Computed values

When CoTcO4Br (P-1, No. 2) is calculated with r²SCAN+U+rVV10, the number of electrons in occupied 3d states per Co atom is 7.2, the VBM-referenced center of mass of the occupied Co 3d partial DOS is -3.37 eV, the number of electrons in occupied 4d states per Tc atom is 4.2, the VBM-referenced center of mass of the occupied Tc 4d partial DOS is -6.32 eV, the number of electrons in occupied 2p states per O atom is 4.7 and the VBM-referenced center of mass of the occupied O 2p partial DOS is -4.17 eV.
We ran r²SCAN+rVV10 on La3FeBi (P63/mmc) and found that its number of electrons in occupied 6s states per Bi atom is 1.6, its occupied Bi 6s band center relative to the Fermi level is -10.86 eV, its number of electrons in occupied 6p states per Bi atom is 3.6 and its occupied Bi 6p band center relative to the Fermi level is -2.52 eV.
We ran r²SCAN+rVV10 on Ca2LaSb2 (P-3m1, No. 164) and found that its number of electrons in occupied 5d states per La atom is 2.2, its number of electrons in occupied 4f states per La atom is 0.1, its occupied La 4f band center relative to the Fermi level is -1.97 eV, its number of electrons in occupied 5s states per Sb atom is 1.6, its occupied Sb 5s band center relative to the Fermi level is -9.55 eV and its number of electrons in occupied 5p states per Sb atom is 4.5.
When YRh6In5 (Cmmm, No. 65) is calculated with r2SCAN, the number of electrons in occupied 4d states per Y atom is 2.1, the occupied Y 4d band center relative to the Fermi level is -3.17 eV, the number of electrons in occupied 4d states per Rh atom is 8.5, the occupied Rh 4d band center relative to the Fermi level is -2.51 eV, the number of electrons in occupied 5s states per In atom is 1.0 and the occupied In 5s band center relative to the Fermi level is -6.84 eV.
We ran r2SCAN on Heusler YPd2In and found that its number of electrons in occupied 5p states per In atom is 2.3 and its occupied In 5p band center relative to the Fermi level is -2.66 eV.
We ran r²SCAN+U on Cs4PuBr6 (Cmce) and found that its number of electrons in occupied 5p states per Cs atom is 6.0, its VBM-referenced center of mass of the occupied Cs 5p partial DOS is -10.74 eV, its number of electrons in occupied 6d states per Pu atom is 1.3, its number of electrons in occupied 5f states per Pu atom is 6.0, its VBM-referenced center of mass of the occupied Pu 5f partial DOS is -0.33 eV and its number of electrons in occupied 4p states per Br atom is 5.6.
We ran r2SCAN on ErNiIn (P-62m, No. 189) and found that its number of electrons in occupied 5d states per Er atom is 2.2, its occupied Er 5d band center relative to the Fermi level is -2.17 eV, its number of electrons in occupied 3d states per Ni atom is 8.9, its occupied Ni 3d band center relative to the Fermi level is -1.65 eV, its number of electrons in occupied 5s states per In atom is 1.1 and its occupied In 5s band center relative to the Fermi level is -5.98 eV.
We ran r²SCAN+rVV10 on C4H14Cl2NO8Sm (P2_1, No. 4) and found that its number of electrons in occupied 2p states per N atom is 3.9, its VBM-referenced center of mass of the occupied N 2p partial DOS is -7.03 eV, its number of electrons in occupied 1s states per H atom is 0.5, its VBM-referenced center of mass of the occupied H 1s partial DOS is -5.92 eV, its number of electrons in occupied 5d states per Sm atom is 1.1 and its VBM-referenced center of mass of the occupied Sm 5d partial DOS is -3.81 eV.
When Eu2ZnVO2S2 (P3m1) is calculated with r2SCAN, the number of electrons in occupied 5d states per Eu atom is 1.1, the occupied Eu 5d band center relative to the Fermi level is -4.95 eV, the number of electrons in occupied 4f states per Eu atom is 6.8, the occupied Eu 4f band center relative to the Fermi level is -0.41 eV, the number of electrons in occupied 3d states per Zn atom is 9.9 and the occupied Zn 3d band center relative to the Fermi level is -8.67 eV.
We ran r²SCAN+rVV10 on Ba3Ag2Zn2Sb4 (P-3m1, No. 164) and found that its number of electrons in occupied 5p states per Ba atom is 6.0, its occupied Ba 5p band center relative to the Fermi level is -13.92 eV, its number of electrons in occupied 4d states per Ag atom is 9.9, its occupied Ag 4d band center relative to the Fermi level is -5.13 eV, its number of electrons in occupied 3d states per Zn atom is 10 and its occupied Zn 3d band center relative to the Fermi level is -7.59 eV.
When RbCr3Te5 (C2/m, No. 12) is calculated with r²SCAN+rVV10, the number of electrons in occupied 5p states per Te atom is 4.6 and the VBM-referenced center of mass of the occupied Te 5p partial DOS is -3.05 eV.
We ran r²SCAN+rVV10 on TlHgI (P4/nmm, No. 129) and found that its number of electrons in occupied 6s states per Tl atom is 2.0, its VBM-referenced center of mass of the occupied Tl 6s partial DOS is -4.91 eV, its number of electrons in occupied 6p states per Tl atom is 1.2, its number of electrons in occupied 5d states per Hg atom is 10, its VBM-referenced center of mass of the occupied Hg 5d partial DOS is -6.22 eV and its number of electrons in occupied 5p states per I atom is 5.2.
When ZrPd3Zn2 (P4/mmm, No. 123) is calculated with r2SCAN, the number of electrons in occupied 4d states per Zr atom is 3.0, the occupied Zr 4d band center relative to the Fermi level is -2.14 eV, the number of electrons in occupied 4d states per Pd atom is 9.4, the occupied Pd 4d band center relative to the Fermi level is -3.39 eV, the number of electrons in occupied 3d states per Zn atom is 10 and the occupied Zn 3d band center relative to the Fermi level is -7.42 eV.
When Rb2Pd4U6S17 (P4/mnc, No. 128) is calculated with r2SCAN, the number of electrons in occupied 4p states per Rb atom is 6.0, the VBM-referenced center of mass of the occupied Rb 4p partial DOS is -11.01 eV, the number of electrons in occupied 4d states per Pd atom is 8.8, the VBM-referenced center of mass of the occupied Pd 4d partial DOS is -3.35 eV, the number of electrons in occupied 6d states per U atom is 2.4 and the number of electrons in occupied 5f states per U atom is 2.8.
When CsK2InO3 (C2/m) is calculated with r2SCAN, the number of electrons in occupied 5p states per Cs atom is 5.9, the VBM-referenced center of mass of the occupied Cs 5p partial DOS is -7.34 eV, the number of electrons in occupied 3p states per K atom is 6.0, the VBM-referenced center of mass of the occupied K 3p partial DOS is -12.75 eV, the number of electrons in occupied 5s states per In atom is 0.7 and the VBM-referenced center of mass of the occupied In 5s partial DOS is -4.16 eV.
We ran r2SCAN on LaAg3Au (I4mm) and found that its number of electrons in occupied 5d states per Au atom is 9.6 and its occupied Au 5d band center relative to the Fermi level is -4.94 eV.
We ran r2SCAN on Y3RuSn2 (Pnma, No. 62) and found that its number of electrons in occupied 4d states per Y atom is 2.0, its occupied Y 4d band center relative to the Fermi level is -1.77 eV, its number of electrons in occupied 4d states per Ru atom is 7.5, its occupied Ru 4d band center relative to the Fermi level is -1.79 eV, its number of electrons in occupied 5s states per Sn atom is 1.3 and its occupied Sn 5s band center relative to the Fermi level is -7.48 eV.
When YHf2Ga4 (I4/mmm, No. 139) is calculated with r2SCAN, the number of electrons in occupied 4p states per Ga atom is 2.2 and the occupied Ga 4p band center relative to the Fermi level is -2.92 eV.
We ran r2SCAN on Ce2Pd21Si6 (Fm-3m) and found that its number of electrons in occupied 5d states per Ce atom is 2.0, its occupied Ce 5d band center relative to the Fermi level is -3.06 eV, its number of electrons in occupied 4f states per Ce atom is 1.2, its occupied Ce 4f band center relative to the Fermi level is -0.56 eV, its number of electrons in occupied 4d states per Pd atom is 9.3 and its occupied Pd 4d band center relative to the Fermi level is -3.15 eV.
When MgRhF6 (R-3) is calculated with r2SCAN, the number of electrons in occupied 4d states per Rh atom is 6.6, the VBM-referenced center of mass of the occupied Rh 4d partial DOS is -3.29 eV, the number of electrons in occupied 2p states per F atom is 5.6 and the VBM-referenced center of mass of the occupied F 2p partial DOS is -3.76 eV.
We ran r2SCAN on Ge11Si18P3 (P1, No. 1) and found that its number of electrons in occupied 4s states per Ge atom is 1.3, its occupied Ge 4s band center relative to the Fermi level is -10.26 eV, its number of electrons in occupied 4p states per Ge atom is 2.7, its occupied Ge 4p band center relative to the Fermi level is -4.74 eV, its number of electrons in occupied 3p states per Si atom is 2.7 and its occupied Si 3p band center relative to the Fermi level is -4.93 eV.
When FrAm2Ta3O10 (P4/mmm) is calculated with r2SCAN, the number of electrons in occupied 2p states per O atom is 4.9 and the occupied O 2p band center relative to the Fermi level is -5.58 eV.
We ran r2SCAN on Sr2AuIn3 (Fmmm, No. 69) and found that its number of electrons in occupied 5d states per Au atom is 9.7, its occupied Au 5d band center relative to the Fermi level is -4.36 eV, its number of electrons in occupied 5s states per In atom is 1.3, its occupied In 5s band center relative to the Fermi level is -5.56 eV, its number of electrons in occupied 5p states per In atom is 2.6 and its occupied In 5p band center relative to the Fermi level is -2.04 eV.
We ran r²SCAN+U+rVV10 on Cs2RbMn2Br7 (I4/mmm, No. 139) and found that its number of electrons in occupied 4p states per Br atom is 5.7 and its VBM-referenced center of mass of the occupied Br 4p partial DOS is -1.42 eV.